Calculated properties

the Bethe-Salpeter equation (on r²SCAN's bands, from HSE06's gap) gives Cs4 Se1 Te3 Zr1 in Pnma (gap: HSE06) an excitation energy of the lowest bright exciton (using the HSE06 band gap) of 2.17 eV. the Bethe-Salpeter equation (on r²SCAN's bands, from HSE06's gap) predicts that Cl9 P1 Te1 in P4/n (gap: HSE06) has an excitation energy of the lowest bright exciton (using the HSE06 band gap) of 1.39 eV. the Bethe-Salpeter equation (on r²SCAN's bands, from HSE06's gap) predicts that F1 O2 V1 in P1 (gap: HSE06) has an excitation energy of the lowest bright exciton (using the HSE06 band gap) of 2.28 eV. the Bethe-Salpeter equation (on r²SCAN's bands, from HSE06's gap) predicts that Cu1 Rb2 S4 Ta1 in Fddd (gap: HSE06) has an excitation energy of the lowest bright exciton (using the HSE06 band gap) of 2.43 eV. the Bethe-Salpeter equation (on r²SCAN's bands, from HSE06's gap) gives Ba8Ti3SiS16 in Pm (gap: HSE06) an excitation energy of the lowest bright exciton (using the HSE06 band gap) of 2.57 eV. the Bethe-Salpeter equation (on r²SCAN's bands, from HSE06's gap) gives ilmenite-type LiNbO3 (gap: HSE06) an excitation energy of the lowest bright exciton (using the HSE06 band gap) of 4.45 eV. the Bethe-Salpeter equation (on r²SCAN's bands, from HSE06's gap) gives L-Mg2NF (gap: HSE06) an excitation energy of the lowest bright exciton (using the HSE06 band gap) of 3.33 eV. the Bethe-Salpeter equation (on r²SCAN's bands, from HSE06's gap) predicts that Li2CuVS4 in P-42m (gap: HSE06) has an excitation energy of the lowest bright exciton (using the HSE06 band gap) of 1.79 eV. the Bethe-Salpeter equation (on r²SCAN's bands, from HSE06's gap) gives LaAgO2 in R-3m (gap: HSE06) an excitation energy of the lowest bright exciton (using the HSE06 band gap) of 3.71 eV. the Bethe-Salpeter equation (on r²SCAN's bands, from HSE06's gap) predicts that Ba2 Mg1 Mo1 N4 in P3121 (gap: HSE06) has an excitation energy of the lowest bright exciton (using the HSE06 band gap) of 2.88 eV. the Bethe-Salpeter equation (on r²SCAN's bands, from HSE06's gap) gives Ge1 S2 in Pmc21 (gap: HSE06) an excitation energy of the lowest bright exciton (using the HSE06 band gap) of 2.39 eV. the Bethe-Salpeter equation (on r²SCAN's bands, from HSE06's gap) predicts that zircon-type ScPO4 in I41/amd (gap: HSE06) has an excitation energy of the lowest bright exciton (using the HSE06 band gap) of 5.82 eV. the Bethe-Salpeter equation (on r²SCAN's bands, from HSE06's gap) predicts that Al1 Br6 Hg2 Na1 in P1 (gap: HSE06) has an excitation energy of the lowest bright exciton (using the HSE06 band gap) of 2.96 eV. the Bethe-Salpeter equation (on r²SCAN's bands, from HSE06's gap) gives Sn2OF2 in C2/m (gap: HSE06) an excitation energy of the lowest bright exciton (using the HSE06 band gap) of 3.10 eV. the Bethe-Salpeter equation (on r²SCAN's bands, from HSE06's gap) predicts that LiGeBr3 in R3c (gap: HSE06) has an excitation energy of the lowest bright exciton (using the HSE06 band gap) of 3.31 eV. the Bethe-Salpeter equation (on r²SCAN's bands, from HSE06's gap) predicts that O6 Sr1 V2 in C2/m (gap: HSE06) has an excitation energy of the lowest bright exciton (using the HSE06 band gap) of 2.85 eV. the Bethe-Salpeter equation (on r²SCAN's bands, from HSE06's gap) predicts that Bi1 F6 O1 Ta1 in Pnma (gap: HSE06) has an excitation energy of the lowest bright exciton (using the HSE06 band gap) of 4.22 eV.